Simulation summary

When the neutral hafnium vacancy (V_Hf) in MgHfRhGa (space group F-43m, no. 216) (supercell of 32 atoms) is calculated with DFT (r2SCAN), the density of states within about 0.4 eV of the Fermi level is 0.482 states/eV per atom. We ran PET-OMat-S (machine-learned potential) on the KNa2P(100) surface (space group Pmmn, no. 59) (4.9 Å thick film) and found that its surface energy is 0.29 J/m2. When Cu3Sc2AlSiSe8 (space group P-4, no. 81) is calculated with MS2 (remark: doubtful: it includes the strain energy of another functional's geometry), the energy of formation is -0.76 eV/atom. We ran DFT (r2SCAN) on LaRu2GeN (space group Cmcm, no. 63) and found that its lattice constant a is 3.958 Å, its lattice constant b is 11.32 Å, its lattice constant c is 7.270 Å, its density is 8.721 g/cm³, its mean distance to the nearest neighbour is 2.181 Å and its shortest distance between two atoms is 1.873 Å.